DFT results

compound & system & functional & remark & ⁶⁹Ga isotropic hyperfine coupling [MHz] & ⁶⁹Ga anisotropic hyperfine parameter b (A∥ = a + 2b) [MHz] \\
\hline
wurtzite GaN & Ca at the Ga position paired with In at the Ga position, charge 0, spin 1/2, about C1 symmetry, nucleus: Ga with 4 N at 1.93 to 1.96 Å, 1.96 Å from the atom with the most spin & DD-PBE0 on HSE06 geometries & the isotropic part lacks core polarization & -90.6 & 1.66 \\
monoclinic Ga$_{2}$O$_{3}$ & Rh at the Ga position, charge +2, spin 1, on the Ga site with 6 O at a mean 2.00 Å, about Cs symmetry, nucleus: Ga with 4 O at 1.81 to 1.91 Å, 3.38 Å from the atom with the most spin, mean of 2 alike & DD-PBE0 on HSE06 geometries & the isotropic part lacks core polarization & -11.0 & 1.19 \\